Calculated properties

* Sc6GaSn2 (P-62m): r²SCAN nearest-neighbour Sc–Ga distance 2.76 Å, nearest-neighbour Sc–Sn distance 2.97 Å
* PtIr₄ (I4/m): r²SCAN shortest Ir–Ir bond length 2.69 Å, nearest-neighbour Ir–Pt distance 2.74 Å